Calculated properties

Q: What does r2SCAN with HSE06's shift give for amorphous Ge30P10Te43Se17 (remark: a learned potential made the glass; this method failed a lab check: Tauc gap, between like materials)?
A: The theoretical Tauc gap is 0.649 eV.

Q: What does r2SCAN with HSE06's shift give for Si$_{37.7}$Mg$_{3.7}$O$_{17.6}$N$_{41}$ glass (remark: a learned potential made the glass)?
A: The theoretical Tauc gap is 4.68 eV and the refractive index at a wavelength of 633 nm is 1.906.